DFT results

According to PBE, Rb2SnBr3I3 (Fmm2) (on the lattice of Cs2SnBr3I3) has a mean Rb-site bond distance (CN = 12) of 4.139 Å.
At the PBEsol level, Rb₃TaNb₂O₉ (Cm) shows a mean Rb-site bond distance (CN = 12) of 2.866 Å.